Computed values

a free-standing (011) film of 8 cation layers cut from polar orthorhombic (Pca21) Hf0.5Zr0.5O2, polar axis c, Hf and Zr in alternate planes, with 3 H2O taken up on each face per 37 Å² cell
functional: one-shot HSE06 on r2SCAN+rVV10 orbitals and geometries
remark: not checked against measurements; includes the effect of the field from its faces' net charge
surface excess energy per unit area relative to the parent crystal and gaseous H2O at 0 K, averaged over both sides: 0.069 J/m²
E_rel w.r.t. monoclinic P21/c bulk and H2O(g) at 0 K: 86.3 meV per cation

free-standing ZrO2 slab (parent phase: tetragonal P42/nmc, orientation: (101), cation layers: 3), indexed using lattice constants 3.6 × 3.6 × 5.2 Å, uncoated, variable-cell relaxation in plane, as-cut area basis
functional: PBEsol on r2SCAN+rVV10 geometries
remark: not checked against measurements; the film left that phase as it relaxed, and what it became depends on the search
surface excess energy per unit area relative to the parent crystal, averaged over both sides: 0.922 J/m²
energy with respect to the bulk monoclinic (P21/c) phase: 514.6 meV per cation
unsigned vacuum potential jump ΔV_vac between opposite faces: 0.00 eV